{"formula": "rubidium magnesium zinc phosphide (RbMg2Zn2P3)", "sg": "R-3m", "xc": "DFT-r2SCAN", "rubidium electric field gradient (V_zz) [×10²¹ V/m²]": -6.90, "rubidium electric field gradient (EFG) asymmetry parameter": 0.00, "modulus of the rubidium nuclear quadrupole coupling e²Qq/h [MHz]": 22.3, "highest pure quadrupole resonance frequency of rubidium [MHz]": 11.1, "magnesium electric field gradient (V_zz) [×10²¹ V/m²]": 2.11, "magnesium electric field gradient (EFG) asymmetry parameter": 0.00}
{"formula": "Ca2RuIr3Ga4 intermetallic", "sg": "P-4m2", "xc": "DFT-r2SCAN", "real part of the relative permittivity at 633 nm": -7.4, "imaginary part of the dielectric constant at a wavelength of 633 nm": 23}
{"formula": "cerium zirconium tantalum nitride (CeZrTaN3)", "sg": "P21/m", "xc": "DFT-r2SCAN", "intraband plasma frequency [eV]": 1.73, "root-mean-square Fermi velocity [×10⁵ m/s]": 2.17, "ρλ [×10⁻¹⁶ Ω m²]": 37.6, "minimum plasma energy ħω_p [eV]": 1.56, "largest principal value of ω_p [eV]": 1.83, "figure of merit ρλ along the optimal transport axis [×10⁻¹⁶ Ω m²]": 34.7}
{"formula": "strontium manganese oxide (Sr6MnO8)", "sg": "Fm-3m", "xc": "r2SCAN+U", "average volume of strontium atoms by Bader partitioning [Å³]": 17.4, "average volume of manganese atoms by Bader partitioning [Å³]": 7.5, "average volume of oxygen atoms by Bader partitioning [Å³]": 16.7}
{"formula": "C10H7N5O2", "sg": "Cc", "xc": "r2SCAN+rVV10 shifted to the HSE06 gap", "zero-frequency electronic refractive index": 1.89, "ion-clamped dielectric constant": 3.58, "index of refraction n for 589 nm light": 2.03, "static electronic birefringence": 0.548, "589 nm birefringence": 0.685, "direct absorption edge (α = 1 μm⁻¹) [eV]": 2.40}
{"formula": "C14H20N6NiS4", "sg": "P-1", "xc": "r2SCAN+rVV10", "average volume of nickel atoms by Bader partitioning [Å³]": 13.1, "average volume of carbon atoms by Bader partitioning [Å³]": 9.9, "average volume of nitrogen atoms by Bader partitioning [Å³]": 17.7, "average volume of hydrogen atoms by Bader partitioning [Å³]": 5.8, "average volume of sulfur atoms by Bader partitioning [Å³]": 27.2}
{"formula": "Ca2IrCu3 intermetallic", "sg": "R-3m", "xc": "DFT-r2SCAN", "absorptive part of the interband relative permittivity at 0.5 eV": 51, "absorptive part of the interband relative permittivity at 0.75 eV": 51, "absorptive part of the interband relative permittivity at 1 eV": 33, "absorptive part of the interband relative permittivity at 1.25 eV": 24, "absorptive part of the interband relative permittivity at 1.5 eV": 24, "absorptive part of the interband relative permittivity at 2 eV": 25}
{"formula": "GdPa2O6", "sg": "Immm", "xc": "DFT-r2SCAN", "modulus of the Gd atomic spin moment with SO coupling [μB]": 6.84, "modulus of the Pa atomic spin moment with SO coupling [μB]": 0.26, "total spin moment (SOC included) [μB per formula unit]": 6.28}
{"formula": "cesium lithium plutonium bromide (Cs2LiPuBr6)", "sg": "P-3m1", "xc": "r2SCAN+rVV10", "modulus of the Pu atomic spin moment with SO coupling [μB]": 4.61}
{"formula": "AuSn4SeS2", "sg": "P2/m", "xc": "DFT-r2SCAN", "elastic stiffness C46 [GPa]": 15.3}
{"formula": "lanthanum iron iridium arsenide (La2FeIr3As4)", "sg": "P-4m2", "xc": "DFT-r2SCAN", "calculated E_gap [eV]": 0.00}
{"formula": "MgCu5Zn7", "sg": "Imm2", "xc": "DFT-r2SCAN", "small-sphere absorption in water over the 400–700 nm range [μm²/μm³]": 11, "small-sphere absorption in water over the 700–1350 nm range [μm²/μm³]": 2.2}
{"formula": "potassium chromium selenide (KCrSe2)", "sg": "R3m", "xc": "DFT-r2SCAN", "mean atomic volume [Å^3/atom]": 23.6}
{"formula": "CrFe3Ni12", "sg": "P4/mmm", "xc": "DFT-r2SCAN", "site-projected magnetic moment of Cr [μB]": 2.71}
{"formula": "Ba2Ag3Te4", "sg": "Cmce", "xc": "r2SCAN+rVV10", "intraband plasma frequency [eV]": 2.78, "root-mean-square Fermi velocity [×10⁵ m/s]": 11.5, "ρλ [×10⁻¹⁶ Ω m²]": 73.2, "minimum plasma energy ħω_p [eV]": 0.16, "largest principal value of ω_p [eV]": 4.77, "figure of merit ρλ along the optimal transport axis [×10⁻¹⁶ Ω m²]": 24.7}
{"formula": "cerium tungsten carbide (Ce2WC2)", "sg": "P42/mnm", "xc": "DFT-r2SCAN", "tungsten electric field gradient (V_zz) [×10²¹ V/m²]": -30.1, "tungsten electric field gradient (EFG) asymmetry parameter": 0.26}
{"formula": "La4SnSeS2", "sg": "P2/m", "xc": "r2SCAN+rVV10", "intraband plasma frequency [eV]": 2.88, "root-mean-square Fermi velocity [×10⁵ m/s]": 4.71, "ρλ [×10⁻¹⁶ Ω m²]": 29.4, "minimum plasma energy ħω_p [eV]": 2.53, "largest principal value of ω_p [eV]": 3.18, "figure of merit ρλ along the optimal transport axis [×10⁻¹⁶ Ω m²]": 24.0}
{"formula": "BiOF (bismuthyl fluoride)", "sg": "P21/c", "xc": "DFT-r2SCAN", "conduction-band effective mass [m₀]": 0.84}
{"formula": "VNiPt intermetallic", "sg": "Pmmm", "xc": "DFT-r2SCAN", "bulk modulus B_0 [GPa]": 238}
{"formula": "bismuth indium sulfide (Bi3In4S10)", "sg": "P-1", "xc": "DFT-r2SCAN", "hole mass 9° off the a-axis [m₀]": 0.86, "effective hole mass at 14 degrees from the direction perpendicular to the a–c plane [m₀]": 3.4, "hole eff. mass (14° from c) [m₀]": 6.9}
{"formula": "TaIrGe", "sg": "F-43m", "xc": "DFT-r2SCAN", "5d-projected electron count per Ta site in the occupied bands": 3.8, "occupied Ta 5d band center relative to the valence band maximum [eV]": -2.38, "5d-projected electron count per Ir site in the occupied bands": 7.9, "occupied Ir 5d band center relative to the valence band maximum [eV]": -3.30, "4s-projected electron count per Ge site in the occupied bands": 1.4, "occupied Ge 4s band center relative to the valence band maximum [eV]": -8.93}
{"formula": "BaCu7Zn5", "sg": "Imm2", "xc": "DFT-r2SCAN", "barium electric field gradient (V_zz) [×10²¹ V/m²]": 7.93, "barium electric field gradient (EFG) asymmetry parameter": 0.18, "modulus of the barium nuclear quadrupole coupling e²Qq/h [MHz]": 45.2, "highest pure quadrupole resonance frequency of barium [MHz]": 22.7}
{"formula": "Hf2ZrIr2In3 intermetallic", "sg": "Amm2", "xc": "DFT-r2SCAN", "shear elastic modulus [GPa]": 62.8, "elastic modulus (E) [GPa]": 164, "negative ratio of transverse to axial strain": 0.31, "density [g/cm^3]": 12.3, "inverse volume compressibility [GPa]": 139, "elastic anisotropy index Aᵁ": 0.44}
{"formula": "Ba2Ag3In4Ga intermetallic", "sg": "P-4m2", "xc": "DFT-r2SCAN", "small-sphere absorption in water over the 400–700 nm range [μm²/μm³]": 23, "small-sphere absorption in water over the 700–1350 nm range [μm²/μm³]": 5.3}
{"formula": "Pd2PtSn4 intermetallic", "sg": "C2/m", "xc": "DFT-r2SCAN", "average volume of palladium atoms by Bader partitioning [Å³]": 20.3, "average volume of platinum atoms by Bader partitioning [Å³]": 22.9, "average volume of tin atoms by Bader partitioning [Å³]": 21.4}
{"formula": "barium gallium aluminum silicide (BaGa2AlSi)", "sg": "Imm2", "xc": "DFT-r2SCAN", "elastic stiffness C11 [GPa]": 94.9, "elastic stiffness C12 [GPa]": 41.8, "elastic stiffness C13 [GPa]": 43.7, "elastic stiffness C22 [GPa]": 93.3, "elastic stiffness C23 [GPa]": 35.9, "elastic stiffness C33 [GPa]": 98.9}
{"formula": "CsBCl3", "sg": "Pnnm", "xc": "r2SCAN+rVV10 shifted to the HSE06 gap", "refractive index n_a at 589 nm": 1.70, "refractive index n along [010] at λ = 589 nm": 1.73, "refractive index along the c axis at 589 nm": 1.75}
{"formula": "calcium lanthanum yttrium telluride (CaLa2Y3Te6)", "sg": "C2/m", "xc": "r2SCAN+rVV10", "average volume of calcium atoms by Bader partitioning [Å³]": 14.7, "average volume of lanthanum atoms by Bader partitioning [Å³]": 24.9, "average volume of yttrium atoms by Bader partitioning [Å³]": 17.3, "average volume of tellurium atoms by Bader partitioning [Å³]": 42.4}
{"formula": "C14H14CdN4O4", "sg": "Iba2", "xc": "r2SCAN+rVV10 shifted to the HSE06 gap", "direct absorption edge (α = 1 μm⁻¹) [eV]": 3.92, "calculated excess of the optical onset over the energy gap [eV]": 0.01, "direct absorption edge (α = 10 μm⁻¹) [eV]": 3.93, "direct absorption coefficient at 589 nm [per μm]": 0.00, "theoretical maximum power conversion efficiency of a 0.5 μm thick solar cell from direct absorption [%]": 0.1}
{"formula": "Y2InSn3 intermetallic", "sg": "Cmmm", "xc": "DFT-r2SCAN", "remark": "metallic, and in good metals electrons carry most of the heat", "bulk-to-shear modulus ratio": 2.11, "v_l [km/s]": 3.83, "shear-wave speed c_s [km/s]": 2.07, "mean sound velocity v_m [km/s]": 2.31, "Θ_D [K]": 232, "minimum lattice thermal conductivity κ_min [W/(m·K)]": 0.51}
{"formula": "ordered PdSn0.75Ge0.25", "sg": "Pm", "xc": "DFT-r2SCAN", "avg. Bader charge (Pd) [e]": -0.53, "avg. Bader charge (Sn) [e]": 0.61, "avg. Bader charge (Ge) [e]": 0.30}
{"formula": "potassium magnesium beryllium fluoride (KMgBe2F8)", "sg": "P-1", "xc": "DFT-r2SCAN", "electron DOS effective mass [m₀]": 10, "conduction-band effective DOS at 300 K [per cm³]": 7.9e+20, "hole effective mass m_h* [m₀]": 7.8, "valence band DOS mass [m₀]": 9.3, "effective density of states in the valence band at 300 K [per cm³]": 7.1e+20, "spacing between the uppermost valence band and the next one of like spin [eV]": 0.10}